rev-vdW-DF2 on r2SCAN+rVV10 geometries run on a-InGaZnO4, reaction Ga-O + H2 → Ga-H + H-O of one molecule with one Ga-O bond, local environment of one typical 2.01 Å bond: 5 O around the attacked Ga, 2 Ga and 2 Zn around the departing O, with angles of 89°, 106° and 126° to the bond at the latter (remark: the same calculation in r2SCAN+rVV10 missed its lab check on reaction energies; a learned potential made the glass; other bonds change too; the search is unsure in glasses with a metal; reducing the cations instead may be far more favourable) finished: Δ_rE relative to the infinitely separated molecule and glass, negative if exoergic = 1.28 eV
transition-state theory on optB88-vdW//r2SCAN+rVV10 run on clean (110) facet of W, reaction AlCl3 → AlCl2* + Cl* at a full inhibitor layer of butanethiol (bound by BuSH → C4H9* + S* + ½ H2; 2.7 per nm²), less one molecule per cell,, A = 1.48 nm², P = 10 Pa (remark: not checked against measurements; an upper limit; with estimated vibrations) finished: base-10 logarithm of the reactive sticking coefficient, 250 °C = 0.0
ωB97M-V/C-PCM//B3LYP-D4 run on aqueous cleavage of the Al-N bond of [Al(OH)3-NH2]⁻ (a cluster model of AlN in an alkali) by F⁻, explicit solvation by 3 further H2O, 1 mol dm⁻³ etchant, mechanism in which the metal first coordinates the new ligand (remark: this method missed its lab check; continuum solvation is poor at so high a charge; the metal has fewer neighbors than in many solids, so may react far more easily than its film; the metal may hold too few waters; ωB97M-V's barriers on metals are below measured ones) finished: free energy of activation ΔG_act (25 °C, max. rise from reactants or any prior minimum) = 53.2 kJ mol⁻¹, log10 of the pseudo-first-order Eyring rate constant per bond in s⁻¹ at 25 °C and 1 mol/L etchant = 3.5
ωB97X-D3(BJ) run on transition state of the gas-phase silylation RhCp(CO)2 + SiH4 → Rh(SiH3)(CO)2 + CpH, singlet pathway, elementary step 1 of 2 finished: imaginary frequency ν‡ (absolute value) = 166 cm⁻¹, rhodium–hydrogen interatomic distance for the additional bond joining the reactants = 1.91 Å, Rh-H Mayer bond order (extra bond between the reactants) = 0.25, Hirshfeld charge of the first reactant fragment = 0.07 e
HSE06-D3(BJ)//r2SCAN+rVV10 run on alpha-cristobalite SiO2 (101) surface, single silanol coverage 4.9 /nm², reaction OH* + aniline → NHPh* + H2O (surface group's replacement), 1.63 nm² surface cell (remark: not checked against measurements) finished: adsorption energy of the reactant before it reacts (negative values mean binding) = -0.88 eV, E_rxn (separated products vs. separated reactants) = 0.12 eV, ΔE_rxn from the separated reactants to the separated products, at the most favourable site found = 0.05 eV, energy of the adsorbed products relative to the separated reactants, before desorption = -0.19 eV, E_des of the gaseous product = 0.31 eV
vdW-DF2 run on H2O2 adsorbed on Ir(111), with a quarter layer of O in fcc hollows (2×2), coverage 0.98 per nm², reacted: split into 2 × OH (on Ir), 1 O-O bond opened (remark: not checked against measurements; other products may be lower) finished: energy change on reactive adsorption of the gas-phase molecule (negative if exothermic) = -2.80 eV
r2SCAN ΔSCF run on amorphous In-Ga-Zn oxide (In:Ga:Zn = 1:3:6), Zn atom (neighbours O at 1.88, 1.89 and 1.92 Å; nearest metal Ga at 3.00 Å; 2.76 Å from the defect) at an O vacancy (charge +2; the missing O was bonded to 1 In and 3 Zn; nearest metals Zn at 2.2 Å, In at 2.4 Å, Zn at 2.8 Å, Ga at 3.0 Å and Zn at 3.0 Å) (remark: not checked against measurements; a learned potential made the glass; without the cell's charged background, about 0.2 eV higher per unit of positive charge) finished: Zn 2p core-level shift (CLS) from the mean Zn binding energy in the pristine film = 0.57 eV
ωB97M-V//ωB97X-D3(BJ) run on gaseous VO(OiPr), name: isopropoxooxovanadium (remark: not checked against measurements; unsure, as CCSD(T) disagrees) finished: IE_v = 8.37 eV, adiabatic ionisation energy = 7.63 eV
r2SCAN+rVV10 run on H/Ru(0001) (θ = 1 ML, fcc hollows), reaction SiMe3(NMe2) → SiMe3* + NMe2* (SiMe3(NMe2) = (dimethylamino)trimethylsilane), 1.01 nm² supercell (remark: this method missed its lab check on barriers) finished: activation barrier from the adsorbed state = 2.35 eV, transition-state energy relative to the separated reactants = 1.65 eV
RPBE//rev-vdW-DF2 run on CH2CCCHCHCH adsorbed on the Al/Ir-terminated IrAl(110) surface (remark: the same calculation in rev-vdW-DF2 missed its lab check) finished: ΔE_form (ref. CH4(g) and H2(g)) = 8.40 eV
HSE06 (relaxed in HSE06) run on a-In-Ga-Zn-O (In:Ga:Zn = 5:1:3) containing an H_i defect (remark: a learned potential made the glass; the activation energy is too high, to judge by measurements) finished: sample-to-sample σ of the long-range E_m referenced to the deepest site, q = +1 = 0.13 eV
optB88-vdW//rev-vdW-DF2 run on elementary step *BOC(CF3)(CHC(CF3)(O)) → *hfac + *B over Rh(211), hfac: hexafluoroacetylacetonate (remark: the same calculation in rev-vdW-DF2 missed its lab check; the barrier may be too low, as DFT didn't follow the whole path) finished: energy barrier for the surface reaction from the adsorbed initial state = 1.45 eV
HISS run on 4H-SiC (space group P63mc), C-site vacancy (V_C), C(k) site, total magnetization 1 μ_B (q = -1) and 0 μ_B (q = -2) (remark: one charge is never the lowest (negative U); this level is far from its measurements; such values missed their lab check) finished: relaxation energy in charge state -1, from the equilibrium geometry of charge state -2 = 0.68 eV, Huang–Rhys factor in charge state -1, starting from the geometry of charge state -2 = 24, effective mode energy in charge state -1, one-dimensional -1/-2 configuration coordinate = 25 meV, relaxation energy in charge state -2, from the equilibrium geometry of charge state -1 = 0.88 eV, Huang–Rhys factor in charge state -2, starting from the geometry of charge state -1 = 22, effective mode energy in charge state -2, one-dimensional -1/-2 configuration coordinate = 38 meV
r2SCAN run on SrTiO3 (space group Pm-3m), cubic perovskite structure, in tension along [110], other stresses relaxed (remark: in r2SCAN the structure is unstable, or nearly so, even before it's strained; run without spin, though a magnetic state lies lower at the highest stress) finished: min. Sr-O distance at max. stress (neighbors defined at zero strain) = 2.73 Å, largest separation of initially neighbouring strontium and oxygen atoms at the highest stress reached = 3.87 Å, min. Ti-O distance at max. stress (neighbors defined at zero strain) = 1.86 Å, largest separation of initially neighbouring titanium and oxygen atoms at the highest stress reached = 2.37 Å
optB88-vdW//rev-vdW-DF2 run on CH2C* dissociation into CH2* and C* on the Al-terminated Al3Ti(110) surface (remark: not checked against measurements) finished: reaction energy at infinite separation of the adsorbed species = 0.58 eV
r2SCAN + Boltzmann transport run on P21/m AuAl(010) with 15.0 O atoms per nm², deposited at random and annealed, mean of 2 samples, 160 Å² surface cell, cell with β = 92° (remark: this method missed its lab check on pure metals; a wider cell would probably scatter more) finished: diffuse scattering fraction 1 - p (0 for specular scattering) = 0.679, thickness-normalized surface resistivity contribution, Δρ·t per surface, thick film, current-direction average = 13.90 μΩ cm nm, Δρ·d per surface, thick-film limit, I ∥ [100] = 18.23 μΩ cm nm, added resistivity times thickness per surface of a thick film (current perpendicular to [100]) = 9.57 μΩ cm nm